Computed values

monoclinic InAlCl6 in C2 by rev-vdW-DF2 → orientationally averaged effective hole mass (harmonic average) 2.068 mₑ, Hill-averaged shear modulus GH 10.35 GPa, Hill-averaged Young's modulus 26.38 GPa, median optical transition energy E_med 8.897 eV, Poisson's ratio (Voigt–Reuss–Hill average) 0.274